With PET-MAD-S 1.6 (machine-learned potential), we obtain for Ge3SiO8 (#10) (P = 10 GPa) a mean atomic volume of 8.6 Å³ per atom.